Simulation summary

We ran DFT-PBEsol on diffusion of the Si self-interstitial along the (112)[1-10] symmetric tilt grain boundary in C11b MoSi2 (remark: not checked against measurements) and found that its E_seg relative to the same defect in bulk MoSi2 (negative = bound) is -4.64 eV.
When diffusion of the Si vacancy along the coincidence interface of tetragonal MoSi2(110) with Si-terminated 3C-SiC(111) (matched at 4:9 surface cells, rotated by 0.1°, SiC strained by -2% and -2.3%) is calculated with DFT-PBEsol (remark: the same calculation in r2SCAN missed its lab check; an idealized interface), the E_seg relative to the same defect in bulk MoSi2 (negative = bound) is -0.91 eV.
When diffusion of the Mo self-interstitial along the coincidence interface of tetragonal MoSi2(110) with two sheets of graphene (surface cell ratio 4:13, relative rotation 13.9°, residual graphene strain 2.1% / 1.8%) is calculated with rev-vdW-DF2 (remark: the same calculation in r2SCAN missed its lab check; an idealized interface), the E_seg relative to the same defect in bulk MoSi2 (negative = bound) is -6.58 eV.
When diffusion of the Si vacancy along the coincidence interface of tetragonal MoSi2(110) with Ta-terminated WC-type TaN(0001) (periodic interface cell with 4:9 surface cells, 0.1° between the lattices, TaN strain 2.8% × 2.5%) is calculated with RPBE (remark: the same calculation in r2SCAN missed its lab check; an idealized interface), the E_seg relative to the same defect in bulk MoSi2 (negative = bound) is -1.72 eV.